Computed values

CoPd₂Ge₅Sb₃ (P1, No. 1) by HSE06 (remark: doubtful: it includes the strain energy of another functional's geometry) → mixing energy relative to CoPd₂Sb₈ and CoPd₂Ge₈ in the P1̄ structure 35.16 meV per atom